First-principles data

3R-NbS₂ (space group R3m), (0001) slab by r2SCAN+rVV10 → surface energy 0.2 J m⁻²
triclinic Mn₄Sr₇GeSb₄O₂₄ (space group P1) by r2SCAN meta-GGA → enthalpy of formation -2.3 eV/atom
cubic ordered Mg₀.₂₅Hg₀.₇₅Te (space group P4̄3m), (100) slab by r2SCAN+rVV10 (remark: may be polar) → surface energy 1.1 J m⁻²
hexagonal Sc₂Ge₃O₉ (space group P6₃/mcm) by r2SCAN meta-GGA → bulk modulus B_0 129 GPa
CaBi4O8 (space group P-1), (10-1) surface by r2SCAN meta-GGA → surface energy 0.1 J m⁻²
orthorhombic CdTl₂Te₂ (space group Ibam) by an optimally tuned hybrid (PBE-based, with a spin-orbit correction) → computed direct–fundamental bandgap difference (optimally tuned hybrid functional) 0.05 eV
cubic InPt₄Gd (space group F4̄3m), (111) slab by r2SCAN meta-GGA → surface energy 1.4 J m⁻²
marcasite-type RuP2 (space group Pnnm), (001) surface by r2SCAN meta-GGA → surface energy 1.8 J m⁻²
tetragonal ZnCa₂N₂ (space group I4/mmm) by HSE06 with spin-orbit coupling where it matters, over all directions → effective mass of electrons 1.17 m0
RhTi7(CO3)16 (space group P-1) by r2SCAN meta-GGA → bulk modulus B_0 41 GPa
Sr2Cu(BO3)2 (space group P21/c), (12-2) surface by r2SCAN+U → surface energy 0.9 J m⁻²
Zr8GeSi7O32 (space group I-4) by PBE0 → ρ_calc 5.31 g/cc, energy relative to competing phases 70 meV/atom